Simulation summary

Crystal	Space group	Method	Remark	Formation energy [eV per atom]
SSb5Y6	C2/m	r2SCAN meta-GGA	-	-1.54
ordered V3Te0.5Se0.5	P-3	GGA-PBEsol	-	-0.27
In2O2ScY5	Amm2	DFT-LDA	doubtful: it includes the strain energy of another functional's geometry	-1.60
Ag3In2Sn3	R-3m	DFT-LDA	-	0.07